Calculated properties

With r²SCAN, we obtain for CuAu-ordered CuGaSe2 a shear modulus of 32 GPa and a Young's modulus of 83 GPa. Calculations on K2CuNpO6 in I4/m with r2SCAN+U yield a shear modulus of 32 GPa and a Young's modulus of 80 GPa. With r²SCAN, we obtain for YBi5Ti3MoO18 in P1 a shear modulus of 54 GPa and a Young's modulus of 134 GPa. Calculations on HfZrAl5Si in Imm2 with r²SCAN yield a shear modulus of 88 GPa and a Young's modulus of 209 GPa. Calculations on delafossite AgCoO2 in R-3m with r2SCAN+U yield a shear modulus of 60 GPa and a Young's modulus of 162 GPa. With r2SCAN+rVV10, we obtain for Cu2SeS in R3m a shear modulus of 18 GPa and a Young's modulus of 51 GPa. Calculations on CsCu3O2 in P-3m1 with r²SCAN yield a shear modulus of 10 GPa and a Young's modulus of 26 GPa. With r²SCAN, we obtain for SmEr9Bi2Pt2Sn7Ge2SiO42 in C2/m a shear modulus of 105 GPa and a Young's modulus of 269 GPa. Calculations on CoOs2As6 in P-1 with r²SCAN yield a shear modulus of 121 GPa and a Young's modulus of 292 GPa. Calculations on IrSbS3 in Pnma with r²SCAN yield a shear modulus of 38 GPa and a Young's modulus of 93 GPa. With r²SCAN, we obtain for MgTi5B4N4 in R-3m a shear modulus of 194 GPa and a Young's modulus of 462 GPa. Calculations on La2AlI2 in P-3m1 with r²SCAN yield a shear modulus of 7 GPa and a Young's modulus of 18 GPa. Calculations on Ba6IrAu in R3 with r²SCAN yield a shear modulus of 5 GPa and a Young's modulus of 13 GPa. With r²SCAN, we obtain for Li3Y13O10N6 in P4/mmm a shear modulus of 108 GPa and a Young's modulus of 264 GPa. With r²SCAN, we obtain for DyCu2In in Fm-3m a shear modulus of 45 GPa and a Young's modulus of 117 GPa. With r²SCAN, we obtain for ordered SrZr0.5Ti0.5B2O6 in R-3 a shear modulus of 43 GPa and a Young's modulus of 115 GPa. With r²SCAN, we obtain for Pt7I8Br6 in P1 a shear modulus of 5 GPa and a Young's modulus of 12 GPa. Calculations on Zr2BeGeTe in P-6m2 with r2SCAN+rVV10 yield a shear modulus of 85 GPa and a Young's modulus of 205 GPa. With r²SCAN, we obtain for YScTe2Se2 in P21/c a shear modulus of 23 GPa and a Young's modulus of 60 GPa. With r2SCAN+U, we obtain for Cu3WO6 in Pa-3 a shear modulus of 60 GPa and a Young's modulus of 157 GPa. With r2SCAN+rVV10, we obtain for Sc2GeSe4 in R-3m a shear modulus of 23 GPa and a Young's modulus of 59 GPa. With r²SCAN, we obtain for ZnSnO2F2 in Pmma a shear modulus of 62 GPa and a Young's modulus of 165 GPa. Calculations on Pb2TiVO6 in P4mm with r2SCAN+U yield a shear modulus of 46 GPa and a Young's modulus of 113 GPa. Calculations on Ti3W2O12 in Pbcn with r²SCAN yield a shear modulus of 32 GPa and a Young's modulus of 81 GPa. With r2SCAN+rVV10, we obtain for Zr2CS2 in P-3m1 a shear modulus of 28 GPa and a Young's modulus of 72 GPa. With r2SCAN+rVV10, we obtain for BiZn2AlTe2 in P3m1 a shear modulus of 25 GPa and a Young's modulus of 65 GPa. With r²SCAN, we obtain for Ca4Nb2O9 in P3c1 a shear modulus of 60 GPa and a Young's modulus of 158 GPa. With r²SCAN, we obtain for AlCrP2O2N4 in P-1 a shear modulus of 167 GPa and a Young's modulus of 407 GPa. Calculations on TiW3O8 in Pm with r2SCAN+U yield a shear modulus of 123 GPa and a Young's modulus of 312 GPa. With r²SCAN, we obtain for Gd2CdO4 in Fd-3m a shear modulus of 48 GPa and a Young's modulus of 127 GPa. With r2SCAN+rVV10, we obtain for Au3NbTe4 in Fmm2 a shear modulus of 18 GPa and a Young's modulus of 46 GPa. Calculations on Pd2HfS6 in P-3m1 with r2SCAN+rVV10 yield a shear modulus of 21 GPa and a Young's modulus of 55 GPa.